Q: What does r2SCAN+rVV10 give for an F atom (bonded to Ti of the surface; one of 2 alike) of reacted F2 (split into 2 × F (on Ti)) on TiN(111) covered by 2/3 ML O + 1/3 ML OH, both on the N sites that continue the bulk lattice (coverage = 1.08/nm2) (remark: an idealized termination; other products may be lower)?
A: The adsorbate–surface F–Ti bond length is 1.80 Å and the height above the topmost non-hydrogen atom of the adsorbate-free surface is 2.4 Å.

Q: What does r2SCAN+rVV10 give for an F atom (bonded to Ti of the surface; one of 2 alike) of reacted XeF2 (split into Xe (on Ti) and 2 × F (on Ti)) on pristine (001) facet of C54-type TiSi$_{2}$ (coverage = 0.64/nm2) (remark: the thin slab distorts; the surface is metastable, as it has a lower form; other products may be lower)?
A: The adsorbate–surface F–Ti bond length is 1.79 Å and the height above the topmost non-hydrogen atom of the adsorbate-free surface is 2.0 Å.